Calculated properties

compound  space group  system  functional  remark  heat of formation [eV atom⁻¹]  experiment
TiSi5N8  Pm  -  DFT (LDA)  doubtful: it includes the strain energy of another functional's geometry  -1.38  -
WHfN2  P4/mmm  -  PW91  doubtful: it includes the strain energy of another functional's geometry  -0.94  -
W3Ta2N5  Cm  -  MACE-MPA-0 (machine-learned potential)  -  -0.57  -
AlLuO3  C2/m  -  DFT-PBE  -  -3.12  -
ZnAlPS  R3m  -  DFT-PBEsol  -  -0.70  -
PdZrGe2  Pmc2_1  -  DFT-PBE  doubtful: it includes the strain energy of another functional's geometry  -0.40  -
HgCd3Se4  Cmmm  -  PET-OMat-S (machine-learned potential)  -  -0.37  -
Co4Hf4Sc7  Fm-3m  -  DFT-PBE  -  -0.12  -
Sn4Cu3O12  Im-3  -  DFT-PBEsol  -  -1.26  -
NaCl-type SrO  -  -  MS2  doubtful: it includes the strain energy of another functional's geometry  -2.76  formation enthalpy -592 kJ/mol, or -3.068 eV/atom (NaCl type, 298 K)
Ag4NiCr  P6_222  -  DFT-PBE  -  0.36  -
CrNb4N5  R-3m  -  MACE-MPA-0 (machine-learned potential)  -  -0.84  -
Zn2SSe  P3m1  -  DFT-PBE  -  -0.74  -
CdPbSe2  R3m  -  DFT-PBEsol  -  -0.39  -
NaLiSe2  P-6m2  -  PBE+D3(BJ)  doubtful: it includes the strain energy of another functional's geometry  -0.86  -
MoWTaAs3  P3m1  -  revTPSS  -  -0.26  -
TiNbC2  R-3m  -  DFT-PBE  -  -0.79  -
Ni2V2Ta2B  I-4m2  -  DFT-PBE  -  -0.25  -
MgSiN2  P3m1  -  DFT-r2SCAN  -  -0.99  -
GaAlIn2O6  R3  -  BLYP  doubtful: it includes the strain energy of another functional's geometry  -2.02  -
NbInPb2O6  Amm2  -  AM05  doubtful: it includes the strain energy of another functional's geometry  -1.87  -
SnSSe  R3m  -  optB88-vdW  -  -0.14  -
Mn2PAsS6  -  sheet  DFT (LDA)  doubtful: it includes the strain energy of another functional's geometry  -0.37  -
MgCdZn4O6  Cm  -  MACE-MPA-0 (machine-learned potential)  -  -1.69  -